HSE06 hybrid DFT run on stibnite diantimony trisulfide, B interstitial (B_{i}) finished: r_min(B–S), charge state q = +3 = 1.91 Å, r_min(B–S), charge state q = +1 = 1.88 Å, r_min(B–S), charge state q = -1 = 1.86 Å